1. SiO2 on (110) silicon, O atom (bonded to 1 H at 0.96 Å and 1 Si at 1.61 Å with an angle of 123°; 5.7 Å into the amorphous SiO2 from the interface) in a stack: HSE06 (remark: one small model of the interface) IAO atomic charge of oxygen in the electronic ground state -0.86 e
2. HfO2 (amorphous) on WS2 (monolayer), O atom (bonded to 3 Hf at 2.05 to 2.29 Å; 6.3 Å into the amorphous HfO2 from the interface) in a stack: HSE06 on HSE06+D3(BJ) geometries (remark: one small model of the interface) IAO atomic charge of oxygen in the electronic ground state -0.80 e
3. a-Al2O3/ZnO(11-20) heterostructure, O atom (bonded to 1 Al at 1.77 Å and 2 Zn at 1.96 to 1.97 Å; 0.6 Å into the ZnO from the interface) in a stack: HSE06 (remark: one small model of the interface) IAO atomic charge of oxygen in the electronic ground state -1.22 e
4. Al2O3 (amorphous) on MoS2 (monolayer), O atom (bonded to 3 Al at 1.82 to 1.88 Å; 6.5 Å into the amorphous Al2O3 from the interface) in a stack: HSE06 on HSE06+D3(BJ) geometries (remark: one small model of the interface) IAO atomic charge of oxygen in the electronic ground state -0.89 e
5. ZrO2 on SiO2/Si(001), O atom (bonded to 2 Si at 1.63 Å with an angle of 135°; 2.9 Å into the amorphous SiO2 from the Si/SiO2 interface at the channel's upper face) in a stack: HSE06 (remark: one small model of the interface) IAO atomic charge of oxygen in the electronic ground state -0.92 e
6. a-Al2O3/a-In3GaZn2O8 stack, O atom (bonded to 1 H at 0.98 Å, 1 Zn at 1.95 Å and 1 In at 2.15 Å; bonded to the added H; 1.5 Å into the amorphous In3GaZn2O8 from the interface) at an O vacancy with added 2 H (charge +3; spin moment 1 μB; 1.9 Å into the amorphous In3GaZn2O8 from the interface) in a stack: HSE06 (remark: one small model of the interface; includes a wider rearrangement of the stack; the passivant doesn't stay bonded at the defect) IAO atomic charge of oxygen in the electronic ground state -0.88 e
7. a-Al2O3/a-InGaZnO4 stack, O atom (bonded to 1 Ga at 1.91 Å, 2 Zn at 2.02 to 2.27 Å and 1 In at 2.25 Å; 2.4 Å from the defect's centre; 5.1 Å into the amorphous InGaZnO4 from the interface) at an O vacancy (charge 0; 6.4 Å into the amorphous InGaZnO4 from the interface) in a stack: HSE06 (remark: one small model of the interface) IAO atomic charge of oxygen in the electronic ground state -1.01 e
8. a-SiO2/a-InGaZnO4 stack, O atom (bonded to 2 Si at 1.62 Å with an angle of 123°; 5.8 Å into the amorphous SiO2 from the interface) in a stack: HSE06 (remark: one small model of the interface) IAO atomic charge of oxygen in the electronic ground state -0.93 e